transition-state theory on r²SCAN+rVV10 gives tetrakis(dimethylamido)hafnium adsorbed on a full inhibitor layer of (dimethylamino)dimethyl(octyl)silane (bound by SiMe2(nOct)(NMe2) → SiC12H28N* + ½ H2; 1.9 per nm²), less one molecule per cell, on pristine Ru(0001) (slab cell with a surface area of 1.57 nm²) (remark: not checked against measurements; a better pose may have been missed; the reference layer relaxed to a lower form; with estimated vibrations) an Arrhenius parameter Ea of molecular desorption at 250 °C of 1.12 eV, a log10 of the pre-exponential factor for molecular desorption in s⁻¹ at 250 °C of 19.1, a log10 of the molecular desorption rate constant in s⁻¹ at 150 °C of 5.8, a log10 of the molecular desorption rate constant in s⁻¹ at 250 °C of 8.3 and a log10 of the molecular desorption rate constant in s⁻¹ at 350 °C of 10.0.

transition-state theory on ωB97M-V//r²SCAN+rVV10 predicts that trichloro(cyclopentadienyl)hafnium adsorbed on a full inhibitor layer of acetic acid (bound by AcOH + OH* → C2H3O2* + H2O; 6.7 per nm²), less one molecule per cell, on non-crystalline HfO₂ with 6.7 surface OH groups per square nanometer (slab cell with a surface area of 1.19 nm²) (remark: not checked against measurements; one patch of a glass that a learned potential made; with estimated vibrations) has an Arrhenius parameter Ea of molecular desorption at 250 °C of 1.34 eV, a log10 of the molecular desorption rate constant in s⁻¹ at 150 °C of 2.8, a log10 of the molecular desorption rate constant in s⁻¹ at 250 °C of 5.9 and a log10 of the molecular desorption rate constant in s⁻¹ at 350 °C of 7.9.

transition-state theory on rev-vdW-DF2//r²SCAN+rVV10 predicts that (diisopropylamino)silane adsorbed on a full inhibitor layer of aniline (bound by aniline → C6H6N* + ½ H2; 2.7 per nm²) on bare W(110) (1.48 nm² cell) (remark: not checked against measurements; the inhibitors move aside, over an unknown barrier; with estimated vibrations) has an Arrhenius parameter Ea of molecular desorption at 250 °C of 1.46 eV, a log10 of the molecular desorption rate constant in s⁻¹ at 150 °C of 1.3, a log10 of the molecular desorption rate constant in s⁻¹ at 250 °C of 4.7 and a log10 of the molecular desorption rate constant in s⁻¹ at 350 °C of 6.9.

transition-state theory on optB88-vdW//r²SCAN+rVV10 gives Mo(CO)6 adsorbed on a full inhibitor layer of trimethoxy(phenyl)silane (bound by SiPh(OMe)3 → SiC8H11O2* + CH3O*; 1.1 per nm²) on clean (100)-oriented TiN surface (slab cell with a surface area of 1.78 nm²) (remark: not checked against measurements; with estimated vibrations) an Arrhenius parameter Ea of molecular desorption at 250 °C of 1.15 eV, a log10 of the molecular desorption rate constant in s⁻¹ at 150 °C of 5.1, a log10 of the molecular desorption rate constant in s⁻¹ at 250 °C of 7.8 and a log10 of the molecular desorption rate constant in s⁻¹ at 350 °C of 9.5.

transition-state theory on ωB97M-V//r²SCAN+rVV10 gives dicarbonyl(methylcyclopentadienyl)(nitrosyl)molybdenum adsorbed on a full inhibitor layer of acetic acid (bound by AcOH + OH* → C2H3O2* + H2O; 3.4 per nm²), less one molecule per cell, on amorphous SiO2 with 4.1 OH per nm² (1.45 nm² cell) (remark: not checked against measurements; one patch of a glass that a learned potential made; the slab has a lower form; with estimated vibrations) an Arrhenius parameter Ea of molecular desorption at 250 °C of 0.75 eV, a log10 of the molecular desorption rate constant in s⁻¹ at 150 °C of 8.9, a log10 of the molecular desorption rate constant in s⁻¹ at 250 °C of 10.7 and a log10 of the molecular desorption rate constant in s⁻¹ at 350 °C of 11.8.

transition-state theory on ωB97M-V//r²SCAN+rVV10 predicts that Mo(CO)6 adsorbed on a full inhibitor layer of octylphosphonic acid (bound by OctPO3H2 + NH2* → PC8H18O3* + NH3; 4.3 per nm²), less one molecule per cell, on amorphous Si₃N₄ surface with 4.3 NH₂ nm⁻² and 4.3 NH nm⁻² (slab cell with a surface area of 1.16 nm²) (remark: not checked against measurements; one patch of a glass that a learned potential made; the reference layer relaxed to a lower form; the slab has a lower form; with estimated vibrations) has an Arrhenius parameter Ea of molecular desorption at 250 °C of 0.42 eV, a log10 of the molecular desorption rate constant in s⁻¹ at 150 °C of 11.3, a log10 of the molecular desorption rate constant in s⁻¹ at 250 °C of 12.3 and a log10 of the molecular desorption rate constant in s⁻¹ at 350 °C of 13.0.

transition-state theory on optB88-vdW//r²SCAN+rVV10 predicts that MoF6 adsorbed on a full inhibitor layer of butanal (bound by butanal → C4H7O* + ½ H2; 5.9 per nm²), less one molecule per cell, on pristine Mo(110) (slab cell with a surface area of 1.54 nm²) (remark: not checked against measurements; it binds more strongly between the inhibitors; the adsorbed precursor is ionized, so this holds only at about one per cell; with estimated vibrations) has an Arrhenius parameter Ea of molecular desorption at 400 °C of 1.48 eV, a log10 of the molecular desorption rate constant in s⁻¹ at 250 °C of 1.0, a log10 of the molecular desorption rate constant in s⁻¹ at 400 °C of 4.2 and a log10 of the molecular desorption rate constant in s⁻¹ at 550 °C of 6.2.

transition-state theory on ωB97M-V//r²SCAN+rVV10 predicts that tricarbonyl(trimethylenemethane)ruthenium adsorbed on a full inhibitor layer of aniline (bound by aniline → C6H6N* + H*; 2.7 per nm²) on bare amorphous Al₂O₃ surface (slab cell with a surface area of 1.11 nm²) (remark: not checked against measurements; one patch of a glass that a learned potential made; with estimated vibrations) has an Arrhenius parameter Ea of molecular desorption at 250 °C of 1.00 eV, a log10 of the molecular desorption rate constant in s⁻¹ at 150 °C of 5.6, a log10 of the molecular desorption rate constant in s⁻¹ at 250 °C of 7.9 and a log10 of the molecular desorption rate constant in s⁻¹ at 350 °C of 9.4.